compound, functional, remark, result
Zr (0001) [P6_3/mmc] contact on Si3N4 (10-10) [P6_3/m], r2SCAN+rVV10 with HSE06 band edges, this method failed a lab check: a barrier's change between two metals on one substrate, electron injection barrier 3.07 eV; hole injection barrier 2.72 eV
Cmcm Pd3S(001) on Pbcn W2C(010), r2SCAN+rVV10, -, interface separation energy 4.15 J/m^2; d_min (film–substrate) 2.06 Å; Φ(film) − Φ(substrate) 0.24 eV
film of Ni (001) on zinc blende-type BN (110), r2SCAN+rVV10 with HSE06 band edges, -, electron injection barrier 3.10 eV
PtSi (101) [Pnma] contact on Ga2Te5 (100) [I4/m], r2SCAN+rVV10 with HSE06 band edges, this method failed a lab check: a barrier's change between two metals on one substrate, electron injection barrier 1.29 eV; hole injection barrier 0.20 eV